crystal  symmetry  method  E(VB) − E(VB−1) [eV]
C4H8CdCl2N8  No. 14  r2SCAN+rVV10  0.03
Lu2O2Se  P-3m1  r2SCAN  0.00
C15H12Br2N2  No. 2  r2SCAN+rVV10  0.03
Fr2TlTaO4  No. 44  r2SCAN+rVV10  0.49
NaRaIrH6  No. 216  r2SCAN  0.00
K2P2S6  Immm  r2SCAN+rVV10  0.14
CsNaZn3O4  No. 8  r2SCAN  0.02
Cs3RbMo2O8  P-3m1  r2SCAN  0.00
Ag3CuSe2  No. 72  r2SCAN  0.37
tetragonal strontium dicarbide  No. 139  r2SCAN  1.01
PbAl2O5  No. 63  r2SCAN  0.00
Sr2AlO3F  No. 129  r2SCAN  0.00
Ac2GeMoO8  No. 82  r2SCAN  0.00
Rb2NaGaBi2  Ibam  r2SCAN+rVV10  0.07
RbKSnCl4  I4mm  r2SCAN+rVV10  2.73
Ba3B2S6  No. 12  r2SCAN+rVV10  0.08
Sr2LaGaSe5  Cmc21  r2SCAN+rVV10  0.00
cadmium disulfate  No. 14  r2SCAN  0.00
WMo2Te6  No. 156  r2SCAN+rVV10  0.08
KAlSn2F8  No. 2  r2SCAN  0.77
U2SiO8·2H2O  No. 70  r2SCAN  0.15
NdSmCl3  No. 12  r2SCAN+rVV10  0.24
C21H16O  No. 2  r2SCAN+rVV10  0.01
KNaAuSb  Amm2  r2SCAN+rVV10  0.41
LiCuZrSe3  No. 11  r2SCAN  0.27
Ca2AuP  No. 166  r2SCAN+rVV10  0.00
C17H20O  No. 9  r2SCAN+rVV10  0.00
CsNaMgTe2  C2/m  r2SCAN+rVV10  0.10
RbLiSiH6  No. 149  r2SCAN  0.54
Rb3Ho(BO3)2  No. 164  r2SCAN  0.23
SrNbVO6  No. 143  r2SCAN  0.01
arachno-tetraborane  No. 14  r2SCAN+rVV10  0.00